First-principles data

Within r²SCAN, In on Si's site next to interstitial Ni in diamond cubic Si (space group Fd-3m) (net spin 0 μB at charge +1 and 1 μB at charge 0) (remark: this method missed its lab check) is found to have a charge-state transition level (1+/0) referenced to the VBM of 0.05 eV and a charge-state transition level (1+/0) under the CBM of 0.72 eV. the tetragonal polymorph of Hf$_{0.5}$Zr$_{0.5}$O$_2$ (P42/nmc) with 6.25% of its cation sites taken by Mg and 6.25% by W (fully relaxed, single Hf$_{14}$Zr$_{14}$Mg$_2$W$_2$O$_{64}$ SQS) was studied in r²SCAN (remark: the same calculation in r2SCAN+rVV10 missed its lab check; the tetragonal cell is distorted, and is tetragonal only on average), where its mean strain-clamped static permittivity, electronic plus ionic equals 47.7, its lowest principal static κ at fixed strain equals 19.3, its median principal value of the static relative permittivity tensor, constant strain equals 50.2 and its highest principal static relative permittivity at constant strain equals 73.7. Within HSE, a Ga vacancy neighboring S incorporated on the N sublattice in wurtzite gallium nitride (charge 0, spin 1, about C1 symmetry, nucleus: Ga with 4 N at 1.93 to 1.96 Å, 1.93 Å from the atom with the most spin, the lower in isotropic coupling's size of 2 such) is found to have a ⁶⁹Ga nuclear quadrupole coupling eQV_zz/h of 11.4 MHz, a quadrupolar asymmetry parameter η$_Q$ of 0.10, a N↑ − N↓ in the atom's Voronoi cell of -0.004 electrons, a N$_s$↑ − N$_s$↓ in the atom's PAW sphere of -0.006 electrons, a p-projected spin magnetization within the atom's PAW sphere of -0.011 electrons and a d-projected spin magnetization within the atom's PAW sphere of 0.009 electrons. SiCl$_2$OCH(CH$_3$)$_2$(a) → SiClOCH(CH$_3$)$_2$(a) + Cl(a) on Ti$_5$Si$_3$(0001)-Si/Ti was studied in harmonic transition-state theory on optB88-vdW//rev-vdW-DF2 (remark: the same calculation in rev-vdW-DF2 missed its lab check on barriers; the program warned about an electronic state; further bonds break past the saddle), where its log10 k$_{fwd}$ (s⁻¹) at 200 °C equals 3.8, its log10 k$_{fwd}$ (s⁻¹) at 300 °C equals 5.4, its log10 k$_{fwd}$ (s⁻¹) at 400 °C equals 6.6 and its log10 of the reverse reaction rate per site in s⁻¹ at unit coverages and 300 °C equals -6.5. Re6/Cu(100) (unreacted with the surface) was studied in r²SCAN+rVV10 (remark: this method missed its lab check), where its energy change on going from the flat-lying to the heaped or upright form equals 0.71 eV. Within ωB97M-V//r²SCAN+rVV10, the reaction Zr* + 4 F* + HI(g) → ZrF3I(g) + HF(g) at the added Zr atom (originally bonded to 6 F) on β-ZrF4(100) with one added ZrF4 unit (1.54 nm² cell) (remark: r2SCAN+rVV10 missed its lab check on which materials etch) is found to have an overall reaction energy per atom removed of 2.40 eV. Within r²SCAN with HSE06 band edges + a polaron self-interaction correction, Sr incorporated on the Si sublattice in silicon carbodiimide nitride (space group Aea2, orthorhombic) (μ_Sr = -3.89 eV and μ_Si = -2.98 eV, referenced to the elements) (remark: the host itself is unstable; the chemical potentials are unsure; not converged with the cell's size; not checked against measurements) is found to have an E$_{form}$ at the VBM (q = -1) of 6.45 eV. The etch step *La + *OH + HF(g) → *La-F + H2O(g) (HF turning OH into H2O) on hydroxylated hexagonal La2O3(0001), with 10.0 OH per nm² (cell area 1.20 nm²) was studied in r²SCAN+rVV10 (remark: the saddle covers only a later part of the step; the surface has many forms, and lower ones may exist; the surface is metastable, as it has a lower form; so low a frequency is only rough), where its lower bound for the imaginary wavenumber at the transition state equals 98 cm^-1. Within r²SCAN+rVV10, Sc substituting for Zr at the 180° domain wall on (010) in ferroelectric orthorhombic (Pca2_1) ZrO$_2$ (opposite tetragonal-mode signs in the two domains, no polar-layer offset (locally Pbca), q = -1, defect at nonpolar parent coordinates (0, 0, 0), 54 Å² of DW per defect, DW motion with O crossing the cation plane) (remark: not checked against measurements; uncorrected for its images' field, which can attract the wall) is found to have an E$_a$ for the wall step through the defect, easier direction of 0.694 eV, a barrier to the wall stepping through the defect in the less favourable direction of 0.695 eV, an overall energy barrier for the domain wall to pass the defect, easier direction of 0.694 eV and an overall energy barrier for the domain wall to pass the defect, harder direction of 0.695 eV. the gas-phase oxidative addition RhH(CO)3 + CH3CH2I → RhH(C2H5)I(CO)3 was studied in PBE0-D3(BJ)//ωB97X-D3(BJ) (remark: the same calculation in ωB97M-V missed its lab check on transition metals' reaction enthalpies), where its molar reaction enthalpy Δ$_r$H at T = 298 K equals -57.5 kJ/mol. substitutional Cl at the O site in a-InGaZnO with In:Ga:Zn = 2:1:1 (charge +1, as a chloride ion, with Cl bonded to Ga at 2.25 Å, Zn at 2.38 Å) was studied in r²SCAN (remark: a learned potential made the glass), where its wavenumber of the highest harmonic normal mode of the defect in a frozen host equals 327 cm^-1 and its net charge on that Cl (Bader partitioning) equals -0.65 e. the N adatom defect in free-standing monolayer GaSe was studied in r²SCAN+rVV10, where its ground-state charge for electron chemical potential at midgap equals 0.00 e. Within r²SCAN, an O atom (bonded to 2 Ga and 1 Zn; 3.01 Å from the defect) at interstitial H (charge -1; as H on metal; nearest metals Ga at 1.6 Å, Ga at 2.5 Å, Zn at 2.6 Å, Ga at 2.9 Å and Ga at 3.1 Å) in a-GaZnO (Ga:Zn = 2:1) (remark: such values missed their lab check; a learned potential made the glass; usually not the lowest form at this charge) is found to have a ¹⁷O quadrupolar coupling constant C_Q of 5.27 MHz and a η$_Q$ of 0.43. Interstitial Fe in polar orthorhombic hafnium oxide (space group Pca2$_1$, orthorhombic) was studied in r²SCAN, where its shortest Fe–O separation, defect charge -2 equals 1.89 Å. Ti substituted for Si at the (211) twin boundary of C11b-type MoSi$_2$ (one solute per 0.85 nm² of boundary area) was studied in r²SCAN (remark: not checked against measurements), where its free-surface minus interface segregation energy per solute atom (Rice-Wang, negative = embrittling), with the most stable site on either fracture surface equals 1.03 eV, its solute-induced change in work of separation, with the solute at its most stable site on either fracture surface equals 0.19 J m⁻² and its energy to transfer the solute from a substitutional site in bulk MoSi$_2$ to its most stable site on either fracture surface equals -1.18 eV. Within HISS, H at an interstitial site in amorphous In-Sn-Zn oxide (In:Sn:Zn = 3:1:2 at. ratio) (145-atom model no. 6, E$_F$ = E$_{CBM}$, chemical potential from ½H$_2$) (remark: a learned potential made the glass; not checked against measurements) is found to have a lowest defect formation energy over all sites, charge state +1 of -0.97 eV and a minimum E$_{form}$ over sites (q = -1, non-hydride structures omitted at q = -1) of 0.57 eV.